compound & method & remark & log10 of the rate constant in cm³ molecule⁻¹ s⁻¹ (100 °C, high-pressure limit) & log10 of the rate constant in cm³ molecule⁻¹ s⁻¹ (200 °C, high-pressure limit) & log10 of the rate constant in cm³ molecule⁻¹ s⁻¹ (300 °C, high-pressure limit) & log10 of the rate constant in cm³ molecule⁻¹ s⁻¹ (400 °C, high-pressure limit) \\
\hline
gas-phase insertion WH2Cp2 + SiHCl → WH(SiH2Cl)Cp2 & transition-state theory with Eckart tunneling on ωB97M-V//ωB97X-D3(BJ) & this method missed its lab check on rates; overstated, as the saddle lies below the reactants; may be far slower at low pressure & -12.6 & -13.0 & -13.3 & -13.4 \\